First-principles data

With GGA-PBEsol, we obtain for a neutral Sc vacancy in Cu2InScO4 [P-3m1] (32-atom cell) a mean outward displacement of first-shell atoms from the defect site of 0.222 Å and a largest atomic shift in the host crystal of 0.233 Å.